DFT results

* tetragonal SiS2 [No. 122], shear strain of +1.2% between the [110] and [001] directions: DFT-HSE06 nearest-neighbor distance averaged over all atoms 2.135 Å, min. S–1NN distance 2.134 Å, maximum first-shell S–neighbour separation r_max 2.138 Å
* ZrRuCoMg [F-43m], on the lattice of ZrRuCoAl: DFT-PBEsol nearest-neighbor distance averaged over all atoms 2.648 Å, average nearest-neighbor distance at the 8-coordinate Mg site 2.648 Å
* HfZrSi2O8 [Cm], on the lattice of HfZrTi2O8: DFT-r2SCAN nearest-neighbor distance averaged over all atoms 1.760 Å, average nearest-neighbor distance at the 6-coordinate Si site 1.938 Å
* CsSrBiBr6 (cesium strontium bismuth bromide) [No. 163], lattice parameters set to CsCaBiBr6 values: DFT-HSE06 nearest-neighbor distance averaged over all atoms 2.962 Å, average nearest-neighbor distance at the 6-coordinate Sr site 3.025 Å
* BaPbSn2O6 (barium lead tin oxide) [No. 25], under biaxial strain of -4.5% in the (010) plane, other dimensions fixed: DFT-r2SCAN nearest-neighbor distance averaged over all atoms 2.125 Å, min. Pb–1NN distance 2.596 Å, maximum first-shell Pb–neighbour separation r_max 2.672 Å
* HfVSeTe3 [Pm], on the lattice of HfNbSeTe3: r2SCAN+rVV10 nearest-neighbor distance averaged over all atoms 2.686 Å, average nearest-neighbor distance at the 6-coordinate V site 2.731 Å
* Zn3Ga2Se6 [R3], +2% biaxial strain in the (10-10) plane, other dimensions held: DFT-r2SCAN nearest-neighbor distance averaged over all atoms 2.424 Å, min. Ga–1NN distance 2.431 Å, maximum first-shell Ga–neighbour separation r_max 2.474 Å
* TiTe [I41md], on the lattice of HfTe: DFT-r2SCAN nearest-neighbor distance averaged over all atoms 2.881 Å, average nearest-neighbor distance at the 6-coordinate Ti site 2.888 Å
* YSc6InN8 (yttrium scandium indium nitride) [No. 12], under biaxial strain of +3% in the (001) plane, other dimensions fixed: DFT-r2SCAN nearest-neighbor distance averaged over all atoms 2.272 Å, min. In–1NN distance 2.264 Å, maximum first-shell In–neighbour separation r_max 2.453 Å
* Ti3AlC2 [P63/mmc], -3% biaxial strain in the (11-20) plane, other dimensions held: DFT-r2SCAN nearest-neighbor distance averaged over all atoms 2.176 Å, min. C–1NN distance 2.032 Å, maximum first-shell C–neighbour separation r_max 2.168 Å
* FeNiF6 [R-3], on the lattice of FePdF6: DFT-r2SCAN nearest-neighbor distance averaged over all atoms 1.899 Å, average nearest-neighbor distance at the 6-coordinate Ni site 1.921 Å
* WAl5 [R32], +2% biaxial strain in the (10-10) plane, other dimensions held: DFT-r2SCAN nearest-neighbor distance averaged over all atoms 2.753 Å, min. W–1NN distance 2.756 Å, maximum first-shell W–neighbour separation r_max 2.873 Å
* r-BN, shear strain of +4.5% between the [1-100] and [11-20] directions: r2SCAN+rVV10 nearest-neighbor distance averaged over all atoms 1.427 Å, min. B–1NN distance 1.427 Å, maximum first-shell B–neighbour separation r_max 1.461 Å
* LaCu4In intermetallic [No. 65], lattice parameters set to LaPd4In values: DFT-r2SCAN nearest-neighbor distance averaged over all atoms 2.750 Å, average distance from the Cu site to the atoms in its nearest-neighbour shell 2.873 Å
* InGeP [No. 160], lattice parameters set to NaGeP values: DFT-r2SCAN nearest-neighbor distance averaged over all atoms 2.618 Å, average nearest-neighbor distance at the 14-coordinate In site 3.362 Å
* Ir8Ge (iridium germanide) [No. 139], under biaxial strain of +3% in the (110) plane, other dimensions fixed: DFT-r2SCAN nearest-neighbor distance averaged over all atoms 2.691 Å, min. Ge–1NN distance 2.715 Å, maximum first-shell Ge–neighbour separation r_max 2.898 Å
* C6H8O4 [No. 1], pressurized to 4 GPa: r2SCAN+D3(BJ) nearest-neighbor distance averaged over all atoms 1.092 Å, min. O–1NN distance 0.974 Å, maximum first-shell O–neighbour separation r_max 1.435 Å
* Ga6BAs7 [R3m], on the lattice of Al6BAs7: DFT-r2SCAN nearest-neighbor distance averaged over all atoms 2.373 Å, average nearest-neighbor distance at the 4-coordinate Ga site 2.435 Å
* Hf3Fe4Sn intermetallic [No. 166], lattice parameters set to Hf3Fe4Al values: DFT-r2SCAN nearest-neighbor distance averaged over all atoms 2.622 Å, average nearest-neighbor distance at the 8-coordinate Sn site 2.663 Å
* YGaGe (yttrium gallium germanide) [No. 194], lattice parameters set to YSiGe values: DFT-r2SCAN nearest-neighbor distance averaged over all atoms 2.675 Å, average nearest-neighbor distance at the 3-coordinate Ga site 2.442 Å
* Y2HfO5 [Cmcm], +2.4% biaxial strain in the (001) plane, other dimensions held: DFT-r2SCAN nearest-neighbor distance averaged over all atoms 2.139 Å, min. Hf–1NN distance 2.029 Å, maximum first-shell Hf–neighbour separation r_max 2.187 Å
* AsAl3N2P2 [No. 156], lattice parameters set to InAl3N2P2 values: DFT-r2SCAN nearest-neighbor distance averaged over all atoms 2.116 Å, average nearest-neighbor distance at the 4-coordinate As site 2.447 Å
* RuCuO3 (ruthenium copper oxide) [No. 148], lattice parameters set to FeCuO3 values: DFT-PBEsol nearest-neighbor distance averaged over all atoms 1.891 Å, average nearest-neighbor distance at the 6-coordinate Ru site 1.949 Å
* KSrAs (potassium strontium arsenide) [No. 129], lattice parameters set to KSrSb values: DFT-HSE06 nearest-neighbor distance averaged over all atoms 3.307 Å, average nearest-neighbor distance at the 5-coordinate As site 3.267 Å